Simulation summary

a CuAu-type InMg(110) slab (9.3 Å film) was studied in DFT (LDA), where its density of states within about 0.2 eV of the Fermi level equals 0.437 states/eV per atom.
Within DFT (r2SCAN), NiZnS4 (P21/c) is found to have a volume of 16.1 Å³ per atom.
H2O6P2Zr (P-3m1, no. 164) was studied in hybrid DFT (HSE06), where its calculated band gap equals 6.08 eV.
A neutral F vacancy in rock-salt CsF (Fm-3m) (32-atom cell, F-rich) was studied in DFT (PBEsol), where its defect formation energy equals 5.99 eV.
Within DFT (PBE), a neutral Ga vacancy in FeGa2Se4 (P-42m) (28-atom cell, from the pure elements) is found to have a defect formation energy of 2.40 eV.
Within DFT (PBEsol), a CoCuSn2(11-20) slab (P-3m1, no. 164) (4.0 Å film) is found to have a mean distance to the nearest neighbour of 2.496 Å, a distance between the film's outermost nuclei of 2.840 Å and a shortest distance between two atoms of 2.489 Å.
Within HSE06@PBE, a rutile HfO2(001) slab (9.7 Å film) is found to have an electron affinity of 1.77 eV. Measurements on HfO2 (phase not stated) find an electron affinity of 2.5 eV.
Within PBE0@PBE, the (100) surface of MgZn4S5 (I-4) (17.1 Å film) is found to have a calculated smallest direct gap of 3.482 eV.
Li10PNCl4 (Pm) was studied in DFT (PBE), where its energy of formation equals -1.15 eV per atom.
Within DFT (PBEsol), the (010) surface of GeSiO4 (Cmmm) (12.3 Å film) is found to have an electron affinity of 5.49 eV.
an ilmenite-type O3TiZn(0001) slab (R-3, no. 148) (4.6 Å film) was studied in DFT (r2SCAN), where its electron affinity equals 3.03 eV.
Iodine incorporated on the sulfur sublattice (3-fold site) in S3Sb2 (R-3m, no. 166) (1 in 21) was studied in PET-OMat-S+D3(BJ) (machine-learned potential), where its substitution energy equals -0.06 eV.
Within PET-OMat-S (machine-learned potential), AgAlRhRu (F-43m, no. 216) is found to have a volume of 14.8 Å³ per atom.
Within PBE0, HfTiO4 (Pmn21) is found to have a calculated widest gap near the Fermi level of 5.819 eV and a calculated gap between filled and empty levels of 5.819 eV. Experiment gives HfTiO4 (orthorhombic, Pbcn) an optical gap of 3.42 eV (film, annealed, indirect allowed transition, XPS Hf:Ti 0.38:0.62, optical absorption).
Within DFT (r2SCAN), a neutral missing selenium atom (next to 2 Hf and 1 Ta) in a sheet of HfSe6TaZr (27-atom cell) is found to have a density of states within about 0.4 eV of the Fermi level of 0.421 states/eV per atom.
a CGeSi2(11-20) slab (R3m, no. 160) (3.6 Å film) was studied in DFT (PBE), where its surface energy equals 0.77 J/m².
a HgN2Ti(11-20) slab (P3m1, no. 156) (5.1 Å film) was studied in DFT (LDA), where its electron affinity equals 3.67 eV.
The (100) surface of Ag2GeS3 (Cmc21) (17.5 Å film) was studied in DFT (PBEsol), where its surface energy equals 0.17 J/m².
Within rVV10, yttrium incorporated on the hafnium sublattice (site 1 of 2) in Hf3S8Zr (P-3m1, no. 164) (1 in 9) is found to have a substitution energy of 0.34 eV.
Within BLYP, an AlGaMgO4(11-20) slab (R3m, no. 160) (4.8 Å film) (remark: doubtful: it includes the strain energy of another functional's geometry) is found to have a surface energy of 0.73 J/m².
A neutral native carbon interstitial in C6Si5Sn (P3m1, no. 156) (36-atom cell) was studied in RPBE+D3, where its net spin moment of the cell equals 2 μB and its largest spin moment on one atom equals 0.243 μB.
Tin incorporated on the antimony sublattice (site 2 of 3) in In6PSb5 (P-3m1, no. 164) (20% Sn) was studied in SCAN (remark: doubtful: the k-mesh, or the interpolation on it, may be too coarse), where its density of states within about 0.4 eV of the Fermi level equals 0.518 states/eV per atom.
Within DFT (LDA), lead incorporated on the aluminum sublattice (site 2 of 2) in defect chalcopyrite Al2CdTe4 (I-4, no. 82) (1 in 10) (remark: doubtful) is found to have a net spin moment of the cell of 0.000 μB and a largest spin moment on one atom of 0.000 μB.
A two-dimensional crystal of Cl4Cr3InO4 (Fmm2, no. 42) (1 layer) was studied in rev-vdW-DF2, where its hole mass (harmonic mean over directions) equals 0.835 m_e and its largest spin moment on one atom equals 2.850 μB.